Simulation summary

(001)-stacked superlattice of perovskite-structured SrTiO3 and SrHfO3, alternating layers 3 and 1 cation planes thick, mechanically free
functional: PBEsol
remark: not checked against measurements
ΔE vs. 0.75 SrTiO3 (perovskite) + 0.25 SrHfO3 (perovskite): 40.8 meV per formula unit